DFT results

w-aluminum nitride, W-for-Al substitution, charge +1, spin 1, about C3v symmetry, nucleus: N with 4 Al at 1.91 to 1.99 Å and 1 W at 2.72 Å, 2.72 Å from the atom with the most spin; HSE06; smallest-magnitude principal value of the ¹⁴N hyperfine tensor -0.32 MHz; intermediate-magnitude principal value of the ¹⁴N hyperfine tensor -0.32 MHz; largest-magnitude principal value of the ¹⁴N hyperfine tensor -0.63 MHz; core-polarization contribution to the ¹⁴N isotropic hyperfine coupling constant 0.10 MHz